DFT results

ScAl<sub>3</sub>C<sub>3</sub> (scandium aluminum carbide) (space group #194), B<sub>C</sub>, Wyckoff position 4f (1/3, 2/3, 0.09) by hybrid DFT (HSE06) → transition level above valence band (0/-1) 0.00 eV, transition level below conduction band (0/-1) 0.74 eV
monoclinic aluminum niobate, Tb<sub>Nb</sub> by r2SCAN with HSE06 band edges (remark: further charges may be stable) → unpaired electrons outside 4f shells (charge 0) 0.00, unpaired electrons outside 4f shells (charge -1) 1, unpaired electrons outside 4f shells (charge -2) 0.00
chalcopyrite AlInAs<sub>2</sub> (space group #122), Mg<sub>In</sub>, at the defect's most favorable μ limit by r2SCAN+rVV10 with HSE06 band edges → formation energy with Fermi level at valence band top (charge 0) 1.06 eV, formation energy with Fermi level at valence band top (charge -1) 1.10 eV
silicon carbide, interstitial Ga diffusion, 4H, q = +3 by CCSD(T) embedded in RPA+ (remark: this method missed its lab check) → migration barrier (within the (0 0 1) plane) 1.65 eV
Sr6CaHf(BO3)6 (space group R-3), Al on Hf's site by hybrid DFT (HSE06) (remark: further charges may be stable) → transition level above valence band (0/-1) 0.76 eV, transition level below conduction band (0/-1) 5.71 eV
zirconium silicate, interstitial Ti diffusion, zircon-type, q = +4 by CCSD(T) embedded in RPA+ (remark: In r2SCAN a form with the displaced host atom further from the guest, or the host further rearranged, lies up to 0.6 eV below the lowest compact form; this method missed its lab check) → migration barrier (along [0 0 1]) 0.69 eV
La5Ge3 (space group P63/mcm), (0001) surface, ending in La3Ge3 over 2 La by DFT (r2SCAN) → work function 3.0 eV
Ba<sub>3</sub>TiS<sub>5</sub> (barium titanium sulfide) (space group #140), V<sub>Ti</sub> by r2SCAN+rVV10 with HSE06 band edges (remark: further charges may be stable) → zero phonon line (electron capture at charge -1) 1.22 eV, relaxation energy (electron capture at charge -1) 0.81 eV, mean phonon energy (electron capture at charge -1) 24 meV, lower bound on the Huang Rhys factor (electron capture at charge -1) 33.8, classical barrier to nonradiative capture (electron capture at charge -1) 0.05 eV
FeIn<sub>3</sub>Ti<sub>2</sub>O<sub>10</sub> (iron indium titanium oxide) (space group #4), (100) facet, outermost layer O, subsurface O and 2 O, from the bulk band edges by hybrid DFT (HSE06) → ionization energy 7.3 eV
K3Al2As3 (space group P21/m), Mg on Al's site by r2SCAN+rVV10 with HSE06 band edges (remark: further charges may be stable) → unpaired electrons (charge 0) 1, unpaired electrons (charge -1) 0.00
ZnCu<sub>2</sub>SiTeS<sub>3</sub>(010) surface (space group #8), outermost layer S, subsurface Cu by DFT (r2SCAN) → surface energy 0.5 J/m2
Al<sub>10</sub>Ba<sub>3</sub>GeO<sub>20</sub>(010) surface (space group #12), outermost layer 2 O, subsurface 2 Al, from the bulk band edges by hybrid DFT (HSE06) → ionization energy 8.1 eV
stranskiite (CuZn<sub>2</sub>As<sub>2</sub>O<sub>8</sub>), (001) facet, outermost layer O, subsurface O and Zn, from the bulk band edges by DFT (r2SCAN) → electron affinity 5.9 eV
W<sub>3</sub>MoSe<sub>8</sub> (tungsten molybdenum selenide) (space group #187), neutral V<sub>W</sub>, tungsten-rich environment, 2h position, fractional coordinates 1/3, 2/3, 0.25 by r2SCAN+rVV10 → unrelaxed formation energy 5.61 eV
SnBe<sub>2</sub>GeP<sub>4</sub> (space group #82), C<sub>P</sub> by hybrid DFT (HSE06) → transition level above valence band (0/-1) 0.04 eV, transition level below conduction band (0/-1) 1.59 eV
zirconium dioxide (space group #14), interstitial Si diffusion, monoclinic, q = +4 by hybrid DFT (HSE06) → migration barrier (within the (1 0 0) plane) 2.36 eV
barium cadmium tantalate (space group #164), V<sub>Ba</sub>, Wyckoff position 2d (1/3, 2/3, 0.34) by hybrid DFT (HSE06) → transition level above valence band (0/-2) 0.89 eV, transition level below conduction band (0/-2) 4.20 eV
CdInSbTe (space group R3m), N on Te's site by hybrid DFT (HSE06) → transition level above valence band (0/-1) 0.03 eV, transition level below conduction band (0/-1) 0.78 eV
Mg2ZnTe3 (space group Cc), Al on Mg's site, site 4a at 0 0.08 0 by r2SCAN+rVV10 with HSE06 band edges → unpaired electrons (charge +1) 0.00, unpaired electrons (charge 0) 1, unpaired electrons (charge -1) 0.00
Sr2Pd3Ge (space group R-3m), (10-11) surface, ending in Pd over Sr by DFT (r2SCAN) → work function 2.9 eV
Ba<sub>6</sub>ZrS<sub>8</sub> (barium zirconium sulfide) (space group #225), (210) facet, outermost layer Ba<sub>2</sub>S<sub>2</sub> (out of Ba<sub>4</sub>S<sub>2</sub>), subsurface S, from the bulk band edges by hybrid DFT (HSE06) → electron affinity 2.1 eV
Mo<sub>3</sub>B<sub>2</sub> (molybdenum boride) (space group #127), (201) facet, outermost layer B, subsurface Mo by DFT (r2SCAN) → tensile surface stress averaged over directions 3.5 N/m
Ca3AlN3 (space group P21/c), Ca vacancy, site 4e at 0.35 0.72 0.8 by r2SCAN with HSE06 band edges → emission width at 300 K (electron capture at charge -1) 0.48 eV
Bi<sub>8</sub>Se<sub>3</sub> (bismuth selenide) (space group #166), (10-11) facet, outermost layer Se, subsurface Bi, Bi and Bi by r2SCAN+rVV10 → outer atoms move out from slab middle (Se) -0.39 Å
Pt-Cu-In compound PtCuIn<sub>4</sub> (space group #123), (100) facet, outermost layer CuIn<sub>2</sub>, subsurface PtIn<sub>2</sub> by DFT (r2SCAN) → work function 4.3 eV
Ga<sub>2</sub>BaGe<sub>2</sub>O<sub>8</sub> (space group #14), V<sub>Ba</sub> by hybrid DFT (HSE06) → transition level above valence band (-1/-2) 1.51 eV, transition level below conduction band (-1/-2) 3.81 eV
lanthanum disilicate(010) surface (space group #12), outermost layer La, subsurface 2 O, from the bulk band edges by hybrid DFT (HSE06) → ionization energy 5.7 eV
Ru<sub>5</sub>Si<sub>3</sub> (ruthenium silicide) (space group #55), (041) facet, outermost layer Ru<sub>2</sub>Si, subsurface RuSi by DFT (r2SCAN) → surface energy 2.2 J/m2
PdFeTeO<sub>6</sub>(100) surface (space group #102), outermost layer O, subsurface 2 O, from the bulk band edges by hybrid DFT (HSE06) → electron affinity 6.1 eV
AgI3O8 (space group Pnc2), interstitial Ag, in equilibrium with the phases into which the crystal would decompose by r2SCAN with HSE06 band edges → formation energy with Fermi level in mid gap 1.37 eV
MgCd<sub>3</sub>Te<sub>4</sub> (magnesium cadmium telluride) (space group #215), V<sub>Mg</sub> by hybrid DFT (HSE06) (remark: further charges may be stable) → transition level above valence band (+2/0) 0.42 eV, transition level below conduction band (+2/0) 1.58 eV, transition level above valence band (0/-2) 0.71 eV, transition level below conduction band (0/-2) 1.29 eV
Ga8SbAs7 (space group F-43m), Cr on Ga's site, site 16e at 0.13 0.13 0.13, in the growth that favours it most by r2SCAN with HSE06 band edges → formation energy with Fermi level in mid gap 1.19 eV